## amorphous mixed oxide of indium, gallium and zinc in the atomic proportions 2:1:3, O atom (bonded to 1 In, 1 Ga and 2 Zn at 1.89 to 2.20 Å), pristine, quenched model 1
r2SCAN with semicore states results
remark: such values missed their lab check; a learned potential made the glass; the sign means little, as η is near 1
nuclear quadrupole coupling constant C_Q of ¹⁷O: 1.32 MHz

## amorphous In-Zn-O with In:Zn = 1:3, O atom (bonded to 1 In and 3 Zn; 3.25 Å from the defect) at interstitial H (charge +1; as a hydroxyl; nearest metals Zn at 2.2 Å, Zn at 2.3 Å, In at 2.7 Å, In at 2.8 Å and Zn at 2.9 Å)
HSE06 on r2SCAN geometries results
remark: such values missed their lab check; a learned potential made the glass
nuclear quadrupole coupling constant C_Q of ¹⁷O: -1.54 MHz

## amorphous In-Ga-Zn oxide (In:Ga:Zn = 1:3:6), O atom (neighbours Ga at 1.84 Å (which has 4 O), Ga at 1.96 Å (3 O), Zn at 2.08 Å (4 O), Zn at 2.14 Å (5 O); 3.02 Å from the defect) at an O vacancy holding two H (charge 0; as two H on metals; the missing O was bonded to 1 Ga and 3 Zn; nearest metals Zn at 2.0 Å, Zn at 2.1 Å, Ga at 2.6 Å, Zn at 2.8 Å and Zn at 3.3 Å)
HSE06 on r2SCAN geometries results
remark: such values missed their lab check; a learned potential made the glass
nuclear quadrupole coupling constant C_Q of ¹⁷O: -3.56 MHz
quadrupolar asymmetry: 0.84

## a-InGaZnO4 at a low density of 4.75 g/cm³, O atom (of a hydroxyl; neighbours In at 2.20 Å (which has 4 O), In at 2.25 Å (5 O), In at 2.34 Å (6 O); H at 0.972 Å; 0.97 Å from the defect) at interstitial H (charge +1; as a hydroxyl; nearest metals In at 2.5 Å, In at 2.6 Å, In at 2.7 Å, Zn at 2.9 Å and Ga at 3.2 Å)
LAK on r2SCAN geometries results
remark: such values missed their lab check; a learned potential made the glass
nuclear quadrupole coupling constant C_Q of ¹⁷O: -6.61 MHz
quadrupolar asymmetry: 0.44

## amorphous In-Zn oxide (In:Zn = 5:1), O atom (bonded to 3 In; 3.74 Å from the defect) at interstitial H (charge +1; as a hydroxyl; nearest metals In at 2.6 Å, In at 2.7 Å, In at 2.9 Å, In at 3.0 Å and In at 3.2 Å)
HSE06 on r2SCAN geometries results
remark: such values missed their lab check; a learned potential made the glass
nuclear quadrupole coupling constant C_Q of ¹⁷O: 4.83 MHz

## amorphous In-Ga-O with In:Ga = 1:2, O atom (bonded to 2 In and 2 Ga; 3.59 Å from the defect) at an O vacancy (charge +2; the missing O was bonded to 1 In and 2 Ga; nearest metals Ga at 2.1 Å, In at 2.1 Å, Ga at 2.2 Å, Ga at 2.6 Å and Ga at 3.4 Å)
r2SCAN results
remark: such values missed their lab check; a learned potential made the glass; includes a lasting rearrangement of the glass
nuclear quadrupole coupling constant C_Q of ¹⁷O: 3.50 MHz
quadrupolar asymmetry: 0.36

## amorphous In-Ga-Zn oxide (In:Ga:Zn = 2:2:1), O atom (bonded to 1 In, 2 Ga and 1 Zn; 2.91 Å from the defect) at interstitial H (charge -1; as a hydroxyl; nearest metals Ga at 2.4 Å, Zn at 2.6 Å, Zn at 2.6 Å, In at 2.8 Å and Ga at 2.9 Å)
r2SCAN results
remark: such values missed their lab check; a learned potential made the glass; it may ionize in a larger cell; metals trap two of the electrons, and in HSE06 such forms are almost never as stable as charge +1
nuclear quadrupole coupling constant C_Q of ¹⁷O: 2.79 MHz
quadrupolar asymmetry: 0.62

## amorphous In-Ga-Zn oxide (In:Ga:Zn = 1:1:2), O atom (bonded to 1 In and 2 Zn at 1.91 to 2.09 Å), defect-free, quenched sample 3
LAK on r2SCAN geometries results
remark: such values missed their lab check; a learned potential made the glass
nuclear quadrupole coupling constant C_Q of ¹⁷O: 4.11 MHz

## amorphous mixed oxide of indium, gallium and zinc in the atomic proportions 3:1:1, O atom (bonded to 3 In and 1 Zn; 3.77 Å from the defect) at an O vacancy (charge +2; the missing O was bonded to 3 In; nearest metals In at 2.2 Å, In at 2.2 Å, In at 2.7 Å, In at 3.4 Å and In at 3.6 Å)
HSE06 on r2SCAN geometries results
remark: such values missed their lab check; a learned potential made the glass; includes a lasting rearrangement of the glass
nuclear quadrupole coupling constant C_Q of ¹⁷O: -0.83 MHz

## In2O3 in the amorphous phase, O atom (bonded to 4 In at 2.10 to 2.44 Å), pristine, quenched model 4
HSE06 on r2SCAN geometries results
remark: such values missed their lab check; a learned potential made the glass
nuclear quadrupole coupling constant C_Q of ¹⁷O: -2.24 MHz

## amorphous mixed oxide of indium, gallium and zinc in the atomic proportions 3:1:2, O atom (bonded to 1 In, 1 Ga and 2 Zn; 3.52 Å from the defect) at interstitial H (charge +1; as a hydroxyl; nearest metals Zn at 2.3 Å, Zn at 2.5 Å, Zn at 2.5 Å, In at 2.6 Å and In at 2.7 Å)
HSE06 on r2SCAN geometries results
remark: such values missed their lab check; a learned potential made the glass; the sign means little, as η is near 1
nuclear quadrupole coupling constant C_Q of ¹⁷O: -2.76 MHz

## amorphous mixed oxide of indium, gallium and zinc in the atomic proportions 2:1:1, O atom (bonded to 3 In; 3.48 Å from the defect) at interstitial H (charge -1; as a hydroxyl; nearest metals Zn at 2.5 Å, Zn at 2.6 Å, In at 2.6 Å, In at 2.8 Å and Ga at 2.8 Å)
LAK on r2SCAN geometries results
remark: such values missed their lab check; a learned potential made the glass; metals trap two of the electrons, and in HSE06 such forms are almost never as stable as charge +1; includes a lasting rearrangement of the glass
nuclear quadrupole coupling constant C_Q of ¹⁷O: 4.61 MHz

## amorphous In-Ga-Zn oxide (In:Ga:Zn = 1:3:2), O atom (bonded to 3 Ga; 3.58 Å from the defect) at interstitial H (charge -1; as a hydroxyl; nearest metals Ga at 2.3 Å, Zn at 2.5 Å, Ga at 2.8 Å, Zn at 2.8 Å and Ga at 2.9 Å)
HSE06 on r2SCAN geometries results
remark: such values missed their lab check; a learned potential made the glass; metals trap two of the electrons, and in HSE06 such forms are almost never as stable as charge +1; the sign means little, as η is near 1
nuclear quadrupole coupling constant C_Q of ¹⁷O: 3.87 MHz

## amorphous mixed oxide of indium, gallium and zinc in the atomic proportions 1:2:1, O atom (bonded to 3 Ga; 3.01 Å from the defect) at interstitial H (charge -1; as H on metal; nearest metals Zn at 1.7 Å, Ga at 1.9 Å, Ga at 2.5 Å, Ga at 2.8 Å and Zn at 3.1 Å)
HSE06 on r2SCAN geometries results
remark: such values missed their lab check; a learned potential made the glass; usually not the lowest form at this charge; includes a lasting rearrangement of the glass
nuclear quadrupole coupling constant C_Q of ¹⁷O: 5.99 MHz

## amorphous In-Ga-O with In:Ga = 2:1, O atom (bonded to 3 In and 1 Ga; 3.29 Å from the defect) at interstitial H (charge -1; as a hydroxyl; nearest metals Ga at 2.3 Å, In at 2.6 Å, Ga at 2.7 Å, In at 3.0 Å and Ga at 3.5 Å)
HSE06 on r2SCAN geometries results
remark: such values missed their lab check; a learned potential made the glass; it may ionize in a larger cell; metals trap two of the electrons, and in HSE06 such forms are almost never as stable as charge +1; includes a lasting rearrangement of the glass
nuclear quadrupole coupling constant C_Q of ¹⁷O: 3.22 MHz

## amorphous mixed oxide of indium, gallium and zinc in the atomic proportions 10:1:1, O atom (bonded to 3 In at 2.07 to 2.19 Å), pristine, quenched model 2
r2SCAN results
remark: such values missed their lab check; a learned potential made the glass
nuclear quadrupole coupling constant C_Q of ¹⁷O: 3.26 MHz
quadrupolar asymmetry: 0.64